According to LC-ωPBE-D3(BJ)/SMD//B3LYP-D4, the wet-etch reaction in which aqueous OH⁻ breaks the Si-Si bond of silicon modeled as a SiF3-SiH2SiH3 cluster (1 M etchant, 3 more waters treated explicitly, associative channel) (remark: this method missed its lab check) has a Gibbs energy of the reactant complex relative to the separated reactants (25 °C) of 39.9 kJ/mol, a Gibbs energy of the first intermediate relative to the separated reactants (adduct, 25 °C) of 17.6 kJ/mol, a Gibbs energy of the second intermediate relative to the separated reactants (adduct, 25 °C) of -68.8 kJ/mol, a Gibbs energy of the third transition state relative to the separated reactants (Si-Si breaks, 25 °C) of 12.7 kJ/mol, a Gibbs energy of the third intermediate relative to the separated reactants (with the bond broken and a new group on the center, 25 °C) of -3.3 kJ/mol and a Gibbs energy of the fourth transition state relative to the separated reactants (2 H transfers, 25 °C) of 0.8 kJ/mol.

According to r2SCAN-D4/SMD//B3LYP-D4, the aqueous reaction of water with the SiO2 model cluster Si(OH)2F-OSiH3 that breaks the Si–O bond (pure water, 2 explicit water molecules added, via the associative pathway) (remark: this method missed its lab check) has a Gibbs energy of the reactant complex relative to the separated reactants (25 °C) of 2.5 kJ/mol, a Gibbs energy of the first transition state relative to the separated reactants (Si-O forms, 25 °C) of 34.9 kJ/mol, a Gibbs energy of the first intermediate relative to the separated reactants (adduct, 25 °C) of 29.0 kJ/mol, a Gibbs energy of the second intermediate relative to the separated reactants (adduct, 25 °C) of 49.0 kJ/mol, a Gibbs energy of the third intermediate relative to the separated reactants (adduct, 25 °C) of 43.2 kJ/mol and a Gibbs energy of the fourth transition state relative to the separated reactants (Si-O breaks, 25 °C) of 46.0 kJ/mol.

According to r2SCAN-D4/SMD//B3LYP-D4, NH3-assisted hydrolysis of the Si–O bond in Si(CH3)2(OH)-OSi(OH)3 (a low-k organosilicate cluster model) in aqueous solution (1 M etchant, 3 more waters treated explicitly, associative channel) (remark: this method missed its lab check) has a Gibbs energy of the reactant complex relative to the separated reactants (25 °C) of -5.8 kJ/mol, a Gibbs energy of the intermediate relative to the separated reactants (adduct, 25 °C) of 59.4 kJ/mol, a Gibbs energy of the second transition state relative to the separated reactants (Si-O breaks, 25 °C) of 81.1 kJ/mol and a Gibbs energy of the product complex relative to the separated reactants (25 °C) of 13.8 kJ/mol.

At the PBE0-D3(BJ)/SMD//B3LYP-D4 level, the aqueous cleavage of the Si-Si bond of Si(OH)3-SiH2PH2 (a cluster model of phosphorus-doped silicon) by water (pure water, 3 explicit water molecules added, via the associative pathway) (remark: this method missed its lab check) shows a Gibbs energy of the reactant complex relative to the separated reactants (25 °C) of 7.4 kJ/mol, a Gibbs energy of the first intermediate relative to the separated reactants (adduct, 25 °C) of 56.1 kJ/mol, a Gibbs energy of the second transition state relative to the separated reactants (Si-Si breaks and H transfer, 25 °C) of 91.8 kJ/mol, a Gibbs energy of the second intermediate relative to the separated reactants (with the bond broken and a new group on the center, 25 °C) of 61.7 kJ/mol and a Gibbs energy of the product complex relative to the separated reactants (25 °C) of -80.6 kJ/mol.

At the r2SCAN-D4/SMD//B3LYP-D4 level, the aqueous-phase oxidation of the silicon–germanium bond in SiH(GeH3)(OH)-GeH3 (a model cluster for SiGe) using H2O2 as the oxidant along with HCl (extra explicit H2O: 3, etchant: 1 M and preassociated, oxidation: multistep) (remark: this method missed its lab check) shows a Gibbs energy of the reactant complex relative to the separated reactants (25 °C) of 13.2 kJ/mol, a Gibbs energy of the first transition state relative to the separated reactants (Si-O forms and H transfer, 25 °C) of 43.2 kJ/mol, a Gibbs energy of the intermediate relative to the separated reactants (adduct, 25 °C) of 42.1 kJ/mol, a Gibbs energy of the second transition state relative to the separated reactants (Ge-O forms, Si-Ge breaks, O-O breaks and H transfer, 25 °C) of 53.8 kJ/mol and a Gibbs energy of the product complex relative to the separated reactants (25 °C) of -443.5 kJ/mol.

At the LC-ωPBE-D3(BJ)/SMD//B3LYP-D4 level, the GeF3-NHGe(OH)3 + H3O⁺ acid hydrolysis reaction (aq, Ge–N cleavage, cluster model of oxidized Ge nitride surface) (1 M etchant, 3 more waters treated explicitly, associative channel) (remark: this method missed its lab check; probably too high, as the hydronium must stay beside the bond) shows a Gibbs energy of the reactant complex relative to the separated reactants (25 °C) of 34.4 kJ/mol, a Gibbs energy of the first intermediate relative to the separated reactants (adduct, 25 °C) of 27.7 kJ/mol, a Gibbs energy of the second transition state relative to the separated reactants (H transfer, 25 °C) of 27.9 kJ/mol, a Gibbs energy of the second intermediate relative to the separated reactants (adduct, 25 °C) of 3.9 kJ/mol, a Gibbs energy of the third intermediate relative to the separated reactants (adduct, 25 °C) of -4.4 kJ/mol and a Gibbs energy of the fourth transition state relative to the separated reactants (Ge-O forms, 25 °C) of 7.9 kJ/mol.

According to ωB97M-V/SMD//B3LYP-D4, the aqueous oxidation of the Si-H bond of SiH-H on an edge of a ten-atom cage cut from silicon and capped with H, as on a (100) face (a cluster model of silicon) by H2SO5 (1 mol dm⁻³ preassociated etchant, 3 further water molecules treated explicitly, oxidation in one elementary step) (remark: this method missed its lab check) has a Gibbs energy of the reactant complex relative to the separated reactants (25 °C) of 29.7 kJ/mol and a Gibbs energy of the product complex relative to the separated reactants (25 °C) of -401.5 kJ/mol.

According to ωB97M-V/C-PCM//B3LYP-D4, the aqueous cleavage of the Si-O bond of Si(CH3)2-O in the ring Si(CH3)2O(SiH2O)3 (a cluster model of a low-k organosilicate) by acid hydrolysis with H3O⁺ (1 M etchant, 3 more waters treated explicitly, associative channel) (remark: this method missed its lab check; probably too high, as the hydronium must stay beside the bond) has a Gibbs energy of the reactant complex relative to the separated reactants (25 °C) of 40.6 kJ/mol, a Gibbs energy of the first transition state relative to the separated reactants (Si-O forms and 2 H transfers, 25 °C) of 96.2 kJ/mol and a Gibbs energy of the product complex relative to the separated reactants (25 °C) of 57.1 kJ/mol.

At the PBE0-D3(BJ)/SMD//B3LYP-D4 level, the aqueous cleavage of the Si-O bond of Si(CH3)(OH)2-OSi(OH)3 (a cluster model of a low-k organosilicate) by OH⁻ with N(CH3)4⁺ (3 further explicit waters, etchant at 1 mol/L, its parts already together, associative path) (remark: this method missed its lab check) shows a Gibbs energy of the reactant complex relative to the separated reactants (25 °C) of -36.9 kJ/mol, a Gibbs energy of the first transition state relative to the separated reactants (Si-O forms, 25 °C) of 29.4 kJ/mol, a Gibbs energy of the intermediate relative to the separated reactants (adduct, 25 °C) of 16.5 kJ/mol, a Gibbs energy of the second transition state relative to the separated reactants (Si-O breaks, 25 °C) of 40.0 kJ/mol and a Gibbs energy of the product complex relative to the separated reactants (25 °C) of -22.9 kJ/mol.

At the r2SCAN-D4/SMD//B3LYP-D4 level, the aqueous cleavage of the Al-N bond of Al(OH)2(H2O)-NHAl(OH)2(H2O) (a cluster model of AlN) by oxalic acid (3 further explicit waters, etchant at 1 mol/L, a path on which the metal first binds the new group) (remark: this method missed its lab check; includes the metal's uptake of water; the metal may hold too few waters; forms with a further bridge, which can be much lower, were left out) shows a Gibbs energy of the reactant complex relative to the separated reactants (25 °C) of -50.6 kJ/mol, a Gibbs energy of the first transition state relative to the separated reactants (Al-O forms, 25 °C) of -17.3 kJ/mol, a Gibbs energy of the first intermediate relative to the separated reactants (with the bond whole and a new group other than water on the metal, 25 °C) of -63.9 kJ/mol, a Gibbs energy of the second intermediate relative to the separated reactants (with the bond whole and a new group other than water on the metal, 25 °C) of -104.1 kJ/mol, a Gibbs energy of the third transition state relative to the separated reactants (Al-N breaks, 25 °C) of -35.6 kJ/mol and a Gibbs energy of the product complex relative to the separated reactants (25 °C) of -146.6 kJ/mol.

According to r2SCAN-D4/SMD//B3LYP-D4, the aqueous cleavage of the Si-H bond of Si-H at a corner of a ten-atom cage cut from silicon and capped with H, as on a (111) face (a cluster model of silicon) by HF2⁻ with NH4⁺ (3 extra explicit H2O, [preassociated etchant] = 1 M, direct route, no adduct) (remark: this method missed its lab check) has a Gibbs energy of the reactant complex relative to the separated reactants (25 °C) of 30.4 kJ/mol, a Gibbs energy of the transition state relative to the separated reactants (Si-F forms, Si-H breaks and H transfer, 25 °C) of 108.0 kJ/mol and a Gibbs energy of the product complex relative to the separated reactants (25 °C) of -6.1 kJ/mol.

At the ωB97M-V/C-PCM//B3LYP-D4 level, the cleavage of the Mo-N bond by aqueous F⁻ in the MoO2(OH)-NHMoO2OH cluster model of an oxidized Mo nitride surface (1 M etchant, 3 more waters treated explicitly, bond from the metal to the incoming group forms first) (remark: this method missed its lab check; includes the metal's uptake of water; the metal may hold too few waters; forms with a further bridge, which can be much lower, were left out) shows a Gibbs energy of the reactant complex relative to the separated reactants (25 °C) of -37.6 kJ/mol, a Gibbs energy of the first transition state relative to the separated reactants (Mo-F forms and H transfer, 25 °C) of -48.6 kJ/mol, a Gibbs energy of the intermediate relative to the separated reactants (with the bond whole and a new group other than water on the metal, 25 °C) of -81.5 kJ/mol, a Gibbs energy of the second transition state relative to the separated reactants (Mo-N breaks, 25 °C) of -46.8 kJ/mol and a Gibbs energy of the product complex relative to the separated reactants (25 °C) of -119.3 kJ/mol.

According to r2SCAN-D4/SMD//B3LYP-D4, the hafnium silicate model compound SiF3-OHf(OH)3 undergoing neutral Si–O hydrolysis in aqueous medium (pure water, 3 explicit water molecules added, via the associative pathway) (remark: this method missed its lab check; includes the metal's uptake of water; the metal may hold too few waters; forms with a further bridge, which can be much lower, were left out) has a Gibbs energy of the reactant complex relative to the separated reactants (25 °C) of -49.8 kJ/mol, a Gibbs energy of the first transition state relative to the separated reactants (Si-O forms and H transfer, 25 °C) of -22.6 kJ/mol, a Gibbs energy of the first intermediate relative to the separated reactants (adduct, 25 °C) of -54.5 kJ/mol, a Gibbs energy of the second transition state relative to the separated reactants (2 H transfers, 25 °C) of -20.5 kJ/mol, a Gibbs energy of the second intermediate relative to the separated reactants (adduct, 25 °C) of -34.8 kJ/mol and a Gibbs energy of the third transition state relative to the separated reactants (Si-O forms, 25 °C) of -14.1 kJ/mol.

According to PBE0-D3(BJ)/SMD//B3LYP-D4, the reaction in water in which HF, acting with HCl, cleaves the Si–O bond of a Si(OSiH3)(OH)F-OSiH3 cluster used to model SiO2 (associative reaction path, 1 M etchant as a preformed complex, 3 added explicit waters) (remark: this method missed its lab check) has a Gibbs energy of the reactant complex relative to the separated reactants (25 °C) of 17.1 kJ/mol, a Gibbs energy of the first transition state relative to the separated reactants (Si-F forms and H transfer, 25 °C) of 56.2 kJ/mol, a Gibbs energy of the first intermediate relative to the separated reactants (adduct, 25 °C) of 45.6 kJ/mol, a Gibbs energy of the second intermediate relative to the separated reactants (adduct, 25 °C) of 38.6 kJ/mol, a Gibbs energy of the third transition state relative to the separated reactants (Si-O breaks, 25 °C) of 45.1 kJ/mol and a Gibbs energy of the product complex relative to the separated reactants (25 °C) of 13.8 kJ/mol.

At the PBE0-D3(BJ)/SMD//B3LYP-D4 level, H3PO4-induced Si–O bond scission in Si(CH3)(OH)2–OSiH3 (low-k OSG cluster model) in water (1 M etchant, 4 more waters treated explicitly, associative channel) (remark: this method missed its lab check) shows a Gibbs energy of the reactant complex relative to the separated reactants (25 °C) of 12.6 kJ/mol, a Gibbs energy of the first transition state relative to the separated reactants (Si-O forms, 25 °C) of 72.0 kJ/mol, a Gibbs energy of the intermediate relative to the separated reactants (adduct, 25 °C) of 66.4 kJ/mol, a Gibbs energy of the second transition state relative to the separated reactants (Si-O breaks and H transfer, 25 °C) of 71.5 kJ/mol and a Gibbs energy of the product complex relative to the separated reactants (25 °C) of 15.5 kJ/mol.

According to r2SCAN-D4/SMD//B3LYP-D4, the aqueous cleavage of the Si-O bond of Si(OH)2F-OH by H2PO4⁻ (3 further explicit waters, etchant at 1 mol/L, associative path) (remark: this method missed its lab check) has a Gibbs energy of the reactant complex relative to the separated reactants (25 °C) of -11.6 kJ/mol, a Gibbs energy of the first transition state relative to the separated reactants (Si-O forms, 25 °C) of 15.6 kJ/mol, a Gibbs energy of the intermediate relative to the separated reactants (adduct, 25 °C) of 4.1 kJ/mol, a Gibbs energy of the second transition state relative to the separated reactants (Si-O breaks and H transfer, 25 °C) of 20.9 kJ/mol and a Gibbs energy of the product complex relative to the separated reactants (25 °C) of -9.0 kJ/mol.